Simulation summary

formula  symmetry  system  theory  remark  result
Ru2ZnO6 (ruthenium zinc oxide)  P42/mnm, no. 136  -  MACE-MPA-0 (machine-learned potential)  -  average volume per atom 11.1 A^3/atom
InGaS3 (indium gallium sulfide)  P61, no. 169  Cl on the S site (site 2 of 3), 1/18 substitution  DFT (LDA)  doubtful: the moment doesn't fit the electron count, so bands are partly filled on this k-mesh  net magnetic moment of the simulation cell (spin only) 0.869 μB; largest local magnetic moment (spin contribution) 0.301 μB
V3CoNi2 intermetallic  P4/mmm, no. 123  (110) face, film 5.3 angstroms in thickness  DFT (r2SCAN)  -  mean nearest-neighbour (NN) spacing 2.429 Å; film thickness measured between the outermost atomic centers 3.611 Å; smallest interatomic separation 2.398 Å
BaSrSe2O6  R-3, no. 148  Sb on the Se site, 1/8 substitution  GAM  -  net magnetic moment of the simulation cell (spin only) 1 μB; largest local magnetic moment (spin contribution) 0.201 μB
Pt3Ag  P-6m2  neutral C interstitial, 36-atom cell, Pt-rich  N12  doubtful: it includes the strain energy of another functional's geometry  E_f 1.03 eV
Zr3Fe2Cu  P4/mmm  -  hybrid DFT (HSE06)  -  density of electronic states g(E) within roughly 0.2 eV on either side of the Fermi level 0.425 states/eV per atom
Ta3Nb2Mo2P7 (tantalum niobium molybdenum phosphide)  P3m1, no. 156  -  hybrid DFT (HSE06)  -  density of electronic states g(E) within roughly 0.4 eV on either side of the Fermi level 0.273 states/eV per atom
Co2AgCu  R3m  -  TM  -  total magnetic moment per atom 0.85 μB per atom
Hg2Mg3STe4  Cm, no. 8  -  DFT (PBEsol)  -  average volume per atom 31.8 A^3/atom
Ta3Mo5 intermetallic  Cmmm, no. 65  neutral Mo antisite on the Ta site (site 2 of 2), 32-atom supercell  vdW-DF-cx  -  density of electronic states g(E) within roughly 0.4 eV on either side of the Fermi level 0.552 states/eV per atom
TaO2 (tantalum oxide)  P21/c, no. 14  (001) face, film 7.6 angstroms in thickness  SG4  doubtful: it includes the strain energy of another functional's geometry  E_surf 1.20 J m-2
MnGa2O4 (manganese gallium oxide)  C2/m, no. 12  (110) face, film 8.6 angstroms in thickness  DFT (LDA)  not the ground state  IP 4.60 eV
Bi3AsSe3  P21/m, no. 11  (010) face, film 10.5 angstroms in thickness  DFT (r2SCAN)  -  IP 4.88 eV
Sn4TeS7  -  neutral S vacancy (site 3 of 3) in a sheet, 36-atom supercell  DFT (r2SCAN)  doubtful  E_vac − E_F 5.03 eV
Cu7P  Fm-3m  neutral Cu-on-P antisite, 32-atom cell, P-rich  WC  doubtful: it includes the strain energy of another functional's geometry  E_f -0.09 eV
In2Ga3P2Sb3  Cm, no. 8  Sn on the In site (next to 2 P and 2 Sb), 1/6 substitution  hybrid DFT (HSE06)  doubtful: it includes the strain energy of another functional's geometry  ΔE_sub 1.31 eV
Zr3TiRh4 intermetallic  P4/mmm, no. 123  Na on the Zr site (12-fold site), 1/12 substitution  DFT (r2SCAN)  -  lattice parameter a 3.146 Å; unit-cell parameter c 13.57 Å; doped-site bond distance d_avg, averaged over the 12 nearest neighbours 2.972 Å; change in average atomic volume -0.527 %
YRh2Ga2 intermetallic  Cmme, no. 67  -  r2SCAN+SOC  -  density of electronic states g(E) within roughly 0.4 eV on either side of the Fermi level 0.477 states/eV per atom
Na4Ag2I5Cl  C2/m  -  DFT (PBEsol)  -  heat of formation -1.08 eV/atom
Hf9In2Ga25  C2/m  close pair  DFT (r2SCAN)  -  density of electronic states g(E) within roughly 0.4 eV on either side of the Fermi level 0.255 states/eV per atom; pair interaction energy (negative = attractive) -0.004 eV
Zr2AuGe2  P4/mbm  (100) surface, 3.4 Å film  rev-vdW-DF2  -  density of electronic states g(E) within roughly 0.2 eV on either side of the Fermi level 0.857 states/eV per atom
MgSn5 intermetallic  P-62m, no. 189  (10-10) face, film 14.8 angstroms in thickness  rev-vdW-DF2  doubtful  density of electronic states g(E) within roughly 0.2 eV on either side of the Fermi level 0.455 states/eV per atom
CsZnAs  C2/m  Sn substituting for As, 1 in 12  DFT (PBEsol)  doubtful  net magnetic moment of the simulation cell (spin only) 0.302 μB; largest local magnetic moment (spin contribution) 0.050 μB
Cd6NiPtAu4 intermetallic  I4/mmm, no. 139  -  DFT (PBEsol)  -  density of electronic states g(E) within roughly 0.4 eV on either side of the Fermi level 0.352 states/eV per atom; excess enthalpy over a mechanical mixture of P4/mmm Cd3PtAu2 and P4/mmm Cd3NiAu2 0.488 meV/atom